{"compound": "Ta2NbC3", "space_group": "No. 164", "method": "GGA-PBEsol", "N(E) within ~0.2 eV of E_F [states/eV per atom]": 0.312}
{"compound": "Pb5S4Se", "space_group": "No. 12", "system": "Se_{S}^0 (site 2 of 2), cell size N_atoms = 30", "method": "GGA-PBEsol", "computed HOMO-LUMO gap [eV]": 0.151}
{"compound": "CoCuAl2", "system": "(110) film, about 10 Å thick, with Ni for the outermost Al", "method": "GGA-PBEsol", "work function φ [eV]": 5.0}
{"compound": "In3GaN4(010)", "space_group": "No. 8", "system": "slab thickness = 8.6 Å", "method": "GGA-PBEsol", "conduction band minimum below the vacuum level [eV]": 4.9}
{"compound": "In3Ga3PAs5", "space_group": "No. 25", "method": "rSCAN", "remark": "doubtful: it includes the strain energy of another functional's geometry", "ΔE_f [eV/atom]": -0.4}
{"compound": "WMoSi4(100)", "space_group": "No. 65", "system": "slab thickness = 9.1 Å", "method": "r²SCAN", "work function φ [eV]": 4.3}
{"compound": "Ga2AlAsSb2", "space_group": "P3m1", "system": "Ge substituting for Sb (next to 3 Al and 1 Ga), 1 in 8", "method": "GGA-PBEsol", "remark": "doubtful", "substitution energy [eV]": 0.6}
{"compound": "Ta3CN2", "space_group": "Imm2", "method": "r²SCAN", "N(E) within ~0.4 eV of E_F [states/eV per atom]": 0.387}
{"compound": "WMo2", "space_group": "Cmcm", "system": "(001) surface, 4.4 Å film", "method": "DFT-LDA", "N(E) within ~0.2 eV of E_F [states/eV per atom]": 0.945}
{"compound": "FeNi3B4", "space_group": "Amm2", "method": "SevenNet-l3i5 (machine-learned potential)", "remark": "doubtful: it relaxed to a cell whose proportions differ from the given one's by over 8%", "ΔE_f [eV/atom]": -0.3}
{"compound": "OsRhAl2(110)", "space_group": "No. 225", "system": "slab thickness = 16.9 Å", "method": "GGA-PBEsol", "mean NN distance [Å]": 2.562, "geometric slab thickness excluding atomic radii [Å]": 14.81, "smallest interatomic separation [Å]": 2.532}
{"compound": "HfTaNb2N4", "space_group": "No. 25", "system": "Nb_{Hf}^0, relative to the pure elements, supercell of 32 atoms", "method": "PET-OMat-S (machine-learned potential)", "E_form [eV]": 1.4}
{"compound": "MnFe2Pt3Ni6", "space_group": "No. 25", "method": "vdW-DF-cx", "N(E) within ~0.4 eV of E_F [states/eV per atom]": 0.860, "spin polarisation of the electronic states near the Fermi level [%]": -30.70, "highest spin magnetic moment among all atomic sites [μB]": 3.465}
{"compound": "Ba2BiPbO6", "space_group": "C2/m", "method": "MACE-MPA-0 (machine-learned potential)", "modulus of rigidity (Hill average) [GPa]": 31.91, "Young's modulus (Voigt–Reuss–Hill average) [GPa]": 86.39, "maximum zone-centre phonon frequency ω_max of the modelled cell [1/cm]": 453.1, "mixing energy relative to BaBiO3 and BaPbO3 in the C2/m structure [meV atom⁻¹]": -9.818, "ν_VRH": 0.353, "isotropic aggregate V_P [km/s]": 4.258}
{"compound": "NaAgO(110)", "space_group": "No. 139", "system": "slab thickness = 6.6 Å", "method": "PBE+D3", "conduction band minimum below the vacuum level [eV]": 2.2}
{"compound": "HfZr5N6", "space_group": "No. 187", "system": "C_{N} (site 1 of 3), doped with 16.7% carbon", "method": "optB88-vdW", "N(E) within ~0.4 eV of E_F [states/eV per atom]": 0.271}
{"compound": "wurtzite ZnSe", "space_group": "No. 186", "method": "PBE0@PBE", "computed E_gap [eV]": 3.1, "expt.": "band gap = 2.8 eV (wurtzite, 0 K, direct)"}
{"compound": "Ca2PI(11-20)", "space_group": "No. 166", "system": "slab thickness = 12.9 Å", "method": "r²SCAN", "conduction band minimum below the vacuum level [eV]": 2.2}
{"compound": "Sr4TeS3", "space_group": "No. 221", "method": "r2SCAN0", "computed E_gap [eV]": 4.0}
{"compound": "B27 TiSi(100)", "system": "slab thickness = 16.3 Å", "method": "r²SCAN", "remark": "doubtful: it includes the strain energy of another functional's geometry", "E_surf [J/m^2]": 2.4}
{"compound": "Zn3Cd2HgS6", "space_group": "No. 1", "method": "Stillinger-Weber (force field)", "modulus of rigidity (Hill average) [GPa]": 28.69, "Young's modulus (Voigt–Reuss–Hill average) [GPa]": 75.72, "maximum zone-centre phonon frequency ω_max of the modelled cell [1/cm]": 451.5, "mixing energy relative to ZnHgS2 and ZnCdS2 in the Cm structure [meV atom⁻¹]": 0.046, "ν_VRH": 0.320, "isotropic aggregate V_P [km/s]": 4.623}
{"compound": "TiGeN2O", "space_group": "Cm", "method": "GGA-PBEsol", "cell length a [Å]": 5.421, "unit-cell parameter b [Å]": 9.918, "length of lattice vector c [Å]": 5.330, "β (conventional cell) [degrees]": 98.84}
{"compound": "Bi2InSbTe6", "system": "sheet", "method": "GGA-PBE", "remark": "doubtful", "conduction band minimum below the vacuum level [eV]": 4.7}
{"compound": "Li6SbAs", "space_group": "R-3m", "system": "neutral Sb vacancy, 32-atom cell, from the pure elements", "method": "DFT-LDA", "E_form [eV]": 3.7}